First-principles data

Task: estimate the r2SCAN result for SnRb2H4 in P2_1/m, no. 11.
Answer: electron effective mass in a direction tilted 5 degrees from the a axis 0.43 mₑ, conduction-band effective mass along b 2.0 mₑ and effective electron mass at 5° to the ab-plane normal 4.5 mₑ

Q: What does r2SCAN give for YRbF4 in Cmcm, no. 63?
A: The conduction-band effective mass along b is 0.59 mₑ, the electron effective mass along a is 0.60 mₑ and the electron effective mass m_e* along the c direction is 0.61 mₑ.

Task: estimate the r²SCAN+rVV10 result for CdBr2 in P63mc.
Answer: electron mass m* in the basal (ab) plane 0.28 mₑ and electron effective mass m_e* along the c direction 0.31 mₑ

Q: What does r²SCAN+rVV10 give for Cs2La2Te3S in P3m1?
A: The electron mass m* in the basal (ab) plane is 0.56 mₑ and the electron effective mass m_e* along the c direction is 0.91 mₑ.

Task: estimate the r²SCAN+rVV10 result for C6H15Cl2N in P-1.
Answer: effective mass m_n* for electrons 15° away from [11−1] 2.1 mₑ, effective mass m_n* for electrons 14° away from [111] 10 mₑ and effective mass m_n* for electrons 2° away from [1−10] 25 mₑ

Task: estimate the r2SCAN result for NbTiSbO6 in P-1, no. 2.
Answer: effective mass m_n* for electrons 27° away from [011] 2.4 mₑ, electron effective mass in a direction tilted 10 degrees from the a axis 3.1 mₑ and effective mass m_n* for electrons 12° away from [01−1] 6.2 mₑ

Task: estimate the r²SCAN+rVV10 result for Al2PdCl8 in P2_1/c, no. 14.
Answer: effective electron mass at 3° to the ab-plane normal 13 mₑ, conduction-band effective mass along b 18 mₑ and electron effective mass in a direction tilted 3 degrees from the a axis 39 mₑ

Q: What does r2SCAN give for PbK in I4_1/acd, no. 142?
A: The electron mass m* in the basal (ab) plane is 0.33 mₑ and the electron effective mass m_e* along the c direction is 0.40 mₑ.